We ran a mean-field microkinetic model on rev-vdW-DF2 (worse than guessing on published processes) on ruthenium deposition on Ru(0001) by thermal ALD cycles of a CpRu(CO)2(CH2CH3) dose, exposure to O3 and a final H2 step (doses: 10 Pa for 2 s then 100 Pa for 10 s then 100 Pa for 10 s, with 5 s purges) (remark: this model missed its lab check; the model has no sink for the precursor's carbon, so any that stays limits growth; no sign that the precursor is stable; rests on which adsorbates are assumed to crowd each other; the precursor may go on decomposing, so the real window may end far lower; the film may be impure) and found that its high-temperature end of the ALD window for a scan from 50 to 400 °C is 400 °C.
When thermal atomic layer deposition of Rh on Rh(111) from RhF6 and SiH4, with RhF6 dosed first (doses: 10 Pa for 2 s then 100 Pa for 10 s, with 5 s purges) is calculated with a mean-field microkinetic model on rev-vdW-DF2 (worse than guessing on published processes) (remark: this model missed its lab check; some by-products' volatility is assumed; saturation is unsure, as dense layers rebuild the surface; the precursor may go on decomposing, so the real window may end far lower; the film may be impure; by-products leave only because the model's crowding weakens their binding), the high-temperature end of the ALD window for a scan from 50 to 400 °C is 400 °C.
We ran a mean-field microkinetic model on rev-vdW-DF2 (worse than guessing on published processes) on thermal ALD of Ni2Si on Ni-terminated δ-Ni2Si(100) (axes b < a < c) from NiCp(NO), then SiHCl3, then H2 (doses: 10 Pa for 2 s then 100 Pa for 10 s then 100 Pa for 10 s, with 5 s purges) (remark: this model missed its lab check; the precursor already loosens a ligand as it lands; the model has no sink for the precursor's carbon, so any that stays limits growth; no sign that the precursor is stable; some by-products' volatility is assumed; the precursor may go on decomposing, so the real window may end far lower; the film may be impure; a dose's limit may be the assumed depth at some temperatures) and found that its high-temperature end of the ALD window for a scan from 50 to 400 °C is 400 °C.
We ran a mean-field microkinetic model on RPBE//rev-vdW-DF2 (worse than guessing on published processes) on Mo thermal ALD process Mo(C6H6)(CO)3/O3/H2 on Mo(110) (doses: 10 Pa for 2 s then 100 Pa for 10 s then 100 Pa for 10 s, with 5 s purges) (remark: this model missed its lab check; the model has no sink for the precursor's carbon, so any that stays limits growth; no sign that the precursor is stable; saturation is unsure, as dense layers rebuild the surface; near this end, growth that counts as self-limited may still rise with the dose) and found that its high-temperature end of the ALD window for a scan from 50 to 400 °C is 175 °C.
When thermal ALD of RhSi on Si-terminated MnP-type RhSi(011) (b < a < c) using RhF6 followed by SiH3N(CH3)2 (doses: 10 Pa for 2 s then 100 Pa for 10 s, with 5 s purges) is calculated with a mean-field microkinetic model on RPBE//rev-vdW-DF2 (worse than guessing on published processes) (remark: this model missed its lab check; some by-products' volatility is assumed; saturation is unsure, as dense layers rebuild the surface; a dose's limit may be the assumed depth at some temperatures; near this end, etching may be this functional's error), the high-temperature end of the ALD window for a scan from 50 to 400 °C is 325 °C.
We ran a mean-field microkinetic model on r2SCAN+rVV10//rev-vdW-DF2 (worse than guessing on published processes) on the Rh(CH2CHCH2)3/purge/Al(N(CH3)2)3/purge/H2/purge sequence for thermal ALD of RhAl on Al/Rh-terminated RhAl(110) (doses: 10 Pa for 2 s then 100 Pa for 10 s then 100 Pa for 10 s, with 5 s purges) (remark: this model missed its lab check; the model has no sink for the precursor's carbon, so any that stays limits growth; no sign that the precursor is stable) and found that its high-temperature end of the ALD window for a scan from 50 to 400 °C is 375 °C.
We ran a mean-field microkinetic model on RPBE//rev-vdW-DF2 (worse than guessing on published processes) on thermal atomic layer deposition of Ir on Ir(111) from IrF6 and SiH4, with IrF6 dosed first (doses: 10 Pa for 2 s then 100 Pa for 10 s, with 5 s purges) (remark: this model missed its lab check; some by-products' volatility is assumed; near this end, etching may be this functional's error) and found that its high-temperature end of the ALD window for a scan from 50 to 400 °C is 325 °C.